[r2SCAN+rVV10] low-cristobalite SiO2(101) carrying 4.9 single (Q³) SiOH groups per 100 Å², reaction La-O-H* + InMe3 → La-O-InMe2* + CH4 (next cycle's ligand exchange; following O-H* + LaCp3 → O-La(C5H5)2* + CpH and then O-La(C5H5)2* + H2O → O-La(C5H5)(OH)* + CpH and then O-La(C5H5)(OH)* + H2O → O-La(OH)2* + CpH; the grafted La is bonded to two O and two OH of the surface), simulation cell of area 1.63 nm² (remark: the reference surface relaxed to a lower form; the starting fragment isn't quite the equation's): ZPE(TS) − ZPE(adsorbed reactants) = -0.07 eV, zero-point correction to E_TS − E(separated reactants) = -0.07 eV, change in zero-point energy upon adsorption, before any reaction = 0.00 eV, ZPE correction to the reaction energy from separated reactants to separated products = 0.01 eV
[r2SCAN+rVV10] am-Al2O3 with 7.2 F per nm² of surface, ligand transfer F* + Si(CH3)3(NMe2) → NMe2* + SiF(CH3)3, which hands NMe2 to a top Al atom (originally bonded to 2 O and 2 F), cell area 1.11 nm² (remark: one patch of a glass that a learned potential made; the surface is metastable, as it has a lower form): ZPVE correction to the activation barrier from the adsorbed state = -0.02 eV, zero-point contribution to the energy of the transition state above the separated reactants = -0.01 eV, ZPE correction to E_ads before reaction = 0.01 eV, ZPE correction to the reaction energy (separated reactants → separated products) = 0.00 eV
[r2SCAN+rVV10] Ge(110) surface with each topmost Ge atom bonded to one F atom, etch step (*Ge)(*GeF)GeF2 + HF(g) → (*Ge)GeF3 + *GeHF (HF breaking the Ge-Ge chain bond; once the site has reacted with 1 F2), in-plane cell area of 1.36 nm²: change in zero-point energy from the adsorbed reactant to the transition state = -0.08 eV, zero-point energy difference, transition state minus isolated reactants = -0.01 eV, ΔE_ZPE of adsorption into the pre-reaction state = 0.07 eV, zero-point term in the energy of reaction, referenced to the separated reactants = 0.04 eV